Task: estimate the HSE06 result for a chemically disordered alloy of Sc3.875Al0.125C3 [#220].
Answer: calculated bandgap energy 1.08 eV

Task: estimate the HSE06 result for the point defect Cd_i in CdCN2 [#166] (remark: further charges may be stable).
Answer: charge-state transition level (2+/0) referenced to the VBM 1.17 eV and charge-state transition level (2+/0) under the CBM 2.46 eV

Q: What does r²SCAN+rVV10 give for a (102) slab of Sn2KCl5 [#140] (Sn termination above Cl, from the bulk band edges)?
A: The electron affinity (EA) is 3.10 eV.

Q: What does r²SCAN with HSE06 band edges give for the point defect Mg_Sc in InScS2 [#166]?
A: The charge-state transition level (0/−) referenced to the VBM is 0.00 eV and the charge-state transition level (0/−) under the CBM is 0.83 eV.

Task: estimate the HSE06 result for a nearest-neighbor Mg_Al–Ga_Al pair in α-Al2O3 (remark: shallow levels aren't counted).
Answer: highest stable charge state q_max 2 e

Q: What does r2SCAN give for a (010) slab of monoclinic double perovskite NbInSr2O6 (O termination above O and Sr)?
A: The calculated forbidden gap width at the crystal surface is 3.02 eV.

Q: What does r²SCAN+rVV10 with HSE06 band edges give for the point defect F_O in dehydroxylated pyrophyllite (Al2Si4O11) (site 1a at 0 0 0, in the growth that favours it most) (remark: further charges may be stable)?
A: The defect formation energy at mid-gap is -0.04 eV.

Q: What does r2SCAN give for Ge and Ta on each other's sites in GeTa2O6 [Cc] (charge: 0)?
A: The formation energy of a pair of neighbouring anti-site defects is 3.84 eV.